{"formula": "TiZrAs", "case": "film, in (100) orientation,, about 8 Å thick, with Sc for the outermost Ti", "xc": "DFT (PBEsol)", "work function [eV]": 3.36}
{"formula": "ZrSeTe", "case": "I replacing Se in a sheet, 1 in 12", "xc": "DFT (PBEsol)", "remark": "doubtful: the k-points may have missed a band edge, or a crossing of bands", "work function [eV]": 4.71}